First-principles data

Formula  Symmetry  Method  Calculated energy gap [eV]
K4InBr5  I4/m, #87  HSEsol  3.5
Co3Fe3O6(BO3)2  P21/m, #11  r2SCAN  0.8
TiGeSiO6  Cc, #9  HSE06  6.2
PbAl2Sb2O7  R32  HSE06  3.8
gudmundite (FeSbS)  -  HSE06  1.3
KAgS  Cmcm  HSE06  3.1
RhSbTe  Pca21, #29  HSE06  0.7
GeNCl  Pca21, #29  rev-vdW-DF2  3.0
NaAlS2  R-3m  HSE06  3.5
potassium tetrafluoroiodate(III)  C2/m, #12  PBE0  5.3
boron orthophosphate  C2221, #20  HSE06  9.0
LiMg2InS4  Pmn21, #31  HSE06  3.9
CaUO3  Pnma, #62  HSE06  2.5
Ti2NiC2  I4/mmm, #139  r2SCAN  0.0
BiOsSe  P21/c, #14  HSE06  1.2
NaPdBr3  R-3, #148  r2SCAN+rVV10  0.9